DFT results

Crystal, Symmetry, System, Functional, Remark, Result
nickel monosilicide (NiSi), "Pnma, no. 62", "vacancy-mediated migration of gold, Si sublattice, paired with V_Si, lattice parameters b < a < c", optB86b-vdW on r²SCAN geometries, not checked against measurements; activation energies built on it missed their lab check, migration barrier (along [010]) 1.31 eV; upper bound on the migration barrier (in all three dimensions) 1.52 eV; top of the highest hop in which the guest moves (above the lowest guest-vacancy pair) 0.36 eV
CaF2-type cobalt disilicide, -, "cobalt-vacancy-assisted migration of cobalt-site gallium, path: the lowest for long-range travel", GGA-PBEsol, not checked against measurements, migration barrier 3.17 eV; migration volume (positive if pressure raises the barrier) 6.9 Å³; slope of the migration barrier with tensile biaxial strain in the (001) plane (minimum over orientations) -140 meV/%; slope of the migration barrier with tensile biaxial strain in the (001) plane (maximum over orientations) -14 meV/%; slope of the migration barrier with tensile strain under uniaxial stress along [100] (minimum over orientations) -52 meV/%; slope of the migration barrier with tensile strain under uniaxial stress along [100] (maximum over orientations) 26 meV/%
MgO, Fm-3m, "F migration by the vacancy mechanism, path: the lowest for long-range travel, on O's site, paired with a vacancy of O, charge +1", GGA-PBEsol, not checked against measurements, migration barrier 3.75 eV
titanium nitride (TiN), "Fm3̄m, no. 225", "vacancy-mediated migration of cobalt, substitutional on the N site, paired with V_N", optB86b-vdW on r²SCAN geometries, not checked against measurements; activation energies built on it missed their lab check, migration barrier (in all three dimensions) 2.61 eV; top of the highest hop in which the guest moves (above the lowest guest-vacancy pair) 1.08 eV
single aluminum adatom on the aluminum/rhodium-terminated (110) face of CsCl-structured RhAl, -, non-reconstructed surface, GGA-PBEsol, the same calculation in r2SCAN missed its lab check on pure metals' adatoms, "migration barrier (along [001]) 0.79 eV; activation energy of diffusion, formation plus migration (along [001], stoichiometric crystal at 300 °C) 1.61 eV; migration barrier (across [001]) 0.80 eV; activation energy of diffusion, formation plus migration (across [001], stoichiometric crystal at 300 °C) 1.62 eV"
molybdenum mononitride (MoN), "Pnma, no. 62", "migration of the ruthenium interstitial, a > c > b", optB86b-vdW on r²SCAN geometries, "not checked against measurements; the perfect host can distort, which makes this less sure", migration barrier (along [010]) 2.67 eV; migration barrier (within the (001) plane) 2.84 eV; migration barrier (in all three dimensions) 2.95 eV; solution energy at the highest saddle (against bulk Ru) 9.58 eV
Mo vacancy on Al-terminated A15 Mo3Al(210), -, "most stable termination, unreconstructed", RPBE, the same calculation in r2SCAN missed its lab check on pure metals' adatoms; a lower path may exist; this ideal face wouldn't be stable in equilibrium, migration barrier (along [001]) 1.96 eV; migration barrier (across [001]) 4.29 eV
anatase titanium dioxide, "I4₁/amd, no. 141", "migration of the silicon interstitial, path: the lowest for long-range travel, charge +4", r²SCAN, not checked against measurements, migration barrier 1.72 eV; migration volume (positive if pressure raises the barrier) -2.8 Å³; slope of the migration barrier with tensile biaxial strain in the (001) plane -17 meV/%; slope of the migration barrier with tensile strain under uniaxial stress along [100] (minimum over orientations) -18 meV/%; slope of the migration barrier with tensile strain under uniaxial stress along [100] (maximum over orientations) 4 meV/%
diffusion of the pair of substitutional As and a vacancy on Si sites along the Σ7 (321)[-111] symmetric tilt grain boundary in diamond-cubic Si, -, defect charge 0, GGA-PBEsol, not checked against measurements, "migration barrier (along [-111]) 2.28 eV; migration barrier (along [1-45]) 2.28 eV; migration barrier in the easiest direction minus the bulk's 1.32 eV; migration barrier in the easiest direction minus the bulk's, plus the segregation energy -0.81 eV"
cubic indium oxide, -, "migration of the magnesium interstitial, path: the lowest for long-range travel, charge +2", r²SCAN, not checked against measurements, migration barrier 1.12 eV; migration volume (positive if pressure raises the barrier) 6.5 Å³; slope of the migration barrier with tensile biaxial strain in the (001) plane (minimum over orientations) -119 meV/%; slope of the migration barrier with tensile biaxial strain in the (001) plane (maximum over orientations) -25 meV/%; slope of the migration barrier with tensile strain under uniaxial stress along [110] (minimum over orientations) -92 meV/%; slope of the migration barrier with tensile strain under uniaxial stress along [110] (maximum over orientations) 55 meV/%
the Si adatom on Si/Ti-terminated FeB-type TiSi(101), -, "ideal cut, lowest-energy termination", GGA-PBEsol, the same calculation in r2SCAN missed its lab check on pure metals' adatoms, "migration barrier (along [010]) 0.79 eV; activation energy of diffusion, formation plus migration (along [010], stoichiometric crystal at 300 °C) 1.07 eV; migration barrier counted from the lowest metastable state on its path (along [010]) 0.71 eV; migration barrier (across [010]) 1.69 eV; activation energy of diffusion, formation plus migration (across [010], stoichiometric crystal at 300 °C) 1.98 eV"
Al, Fm-3m, "Pt migration by the vacancy mechanism, path: the lowest for long-range travel, on Al's site, paired with a vacancy of Al", GGA-PBEsol, -, migration barrier 1.04 eV